First-principles data

| Compound | Space group | Method | Lowest optical phonon frequency at Γ (imaginary shown as negative) [cm-1] | Mean high-frequency relative permittivity | Orientationally averaged refractive index in the long-wavelength limit |
|---|---|---|---|---|---|
| RbCdScN2 | P-4m2 | LDA | 51.15 | 5.724 | 2.393 |